DFT results

| Formula | System | Method | Remark | Result |
|---|---|---|---|---|
| hydroxylated monoclinic HfO₂(-111) with 2.3 terminal and 2.3 bridging OH/nm² | reaction O-H* + TaCl5 → O-TaCl4* + HCl (first ligand exchange), cell cross-section 1.31 nm² parallel to the surface | r2SCAN+rVV10 | other bonds change too | zero-point correction to E_ads before reaction 0.03 eV; zero-point vibrational contribution to the energy of reaction, from isolated reactants to isolated products -0.11 eV |
| unpassivated clean AlN(10-10) surface | reaction Ga(C2H5)3(g) → Ga(C2H5)2* + C2H5* (dissociative adsorption; Ga(C2H5)2 goes to the N atom and C2H5 to the Al atom) at two bonded surface atoms (bare Al and bare N), cell cross-section 1.23 nm² parallel to the surface | r2SCAN+rVV10 | - | zero-point correction to E_ads before reaction 0.04 eV; zero-point energy correction to the reaction energy from the separated reactants to the product 0.00 eV |
| mixed OH- and H-terminated Si(100)-(2×1), one of each on every dimer, OH all on one side of the dimer row | reaction O-H* + SiH2(NEt2)2 → O-SiH2(NEt2)* + HNEt2 (first ligand exchange), cell cross-section 1.18 nm² parallel to the surface | r2SCAN+rVV10 | - | zero-point correction to E_ads before reaction 0.02 eV; zero-point vibrational contribution to the energy of reaction, from isolated reactants to isolated products 0.03 eV |
| α-cristobalite SiO₂(101) at a hydroxyl coverage of 4.9 nm⁻² (one OH per silanol Si) | reaction O-ZrCl3* + H → O-ZrCl2* + HCl (ligand's removal by a hydrogen atom; following O-H* + ZrCl4 → O-ZrCl3* + HCl; the grafted Zr is bonded to one O and one OH of the surface), calculated in a cell of 1.63 square nanometers | r2SCAN+rVV10 | no other adsorption site was searched | zero-point correction to the adsorption energy of the unreacted molecule 0.02 eV |
| Si₀.₅Ge₀.₅(100)-(2×1), with one Cl on each dimer atom | etch step (*Ge)(*GeCl)(*Si)SiCl + Cl(g) → (*Ge)(*Si)SiCl2 + *GeCl• (Cl• breaking the Si-Ge dimer bond, from the Si side), simulation cell with a 1.22 nm² cross-section parallel to the surface | r2SCAN+rVV10 | one random arrangement of the alloy; without the halogen atom's spin-orbit coupling | ΔZPE of adsorption before reaction 0.01 eV; zero-point energy correction to the reaction energy, from separated reactants to product 0.03 eV |
| fluorinated bixbyite In2O3(111), with 3.4 bridging F per nm² | etch step HF(g) → F (on 1 In) + H (on 1 O) (HF splitting its H-F bond, starting over In and O), 1.78 nm² cell | r2SCAN+rVV10 | - | ΔZPE for reactant adsorption 0.06 eV; ZPE correction to the reaction energy (separated reactants → product) 0.11 eV |
| amorphous Ta₂O₅ surface bearing 4.7 OH groups per nm² | reaction O-HfCl3* + H2O → O-HfCl2(OH)* + HCl (co-reactant's ligand exchange; following O-H* + HfCl4 → O-HfCl3* + HCl; the grafted Hf is bonded to two O and one OH of the surface), cell cross-section 1.27 nm² parallel to the surface | r2SCAN+rVV10 | one patch of a glass that a learned potential made | zero-point correction to E_ads before reaction 0.11 eV |
| amorphous InGaZnO₄ with a surface OH concentration of 6.9 × 10¹⁴ cm⁻² | etch step *Zn + *OH + HI(g) → *Zn-I + H2O(g) (HI turning OH into H2O, with its I going to Zn), simulation cell with a 1.16 nm² cross-section parallel to the surface | r2SCAN+rVV10 | one patch of a glass that a learned potential made; the surface is metastable, as it has a lower form | ΔZPE of adsorption before reaction 0.04 eV; difference in zero-point vibrational energy between the separated products and the separated reactants 0.08 eV |